DFT results

The Mn interstitial in FeSi-type RuSi (space group P2_13, no. 198) was studied in r2SCAN meta-GGA (remark: a lower state may be missing), where its number of unpaired electrons in the +3 charge state equals 0.0, its number of unpaired electrons in the -1 charge state equals 4 and its m_loc(Mn), q = -1, PAW-sphere projection equals 1.28 Bohr magnetons.

Within r²SCAN+rVV10, Ge-site Al in Ge4SeS3 (space group P-1, no. 2) (chemically ordered alloy, 2i site, 3 S neighbors, mean bond length 2.44 Å) is found to have a number of unpaired electrons in the +1 charge state of 0.0, a number of unpaired electrons in the 0 charge state of 1, a number of unpaired electrons in the -1 charge state of 0.0 and a m_loc(Al), q = 0, PAW-sphere projection of 0.15 Bohr magnetons.